Formula & Space group & Functional & Interband contribution to ε2 at 3 eV & Interband contribution to ε2 at 5 eV \\
\hline
TaSnS2 & No. 194 & DFT-r2SCAN & 9.3 & 9.2 \\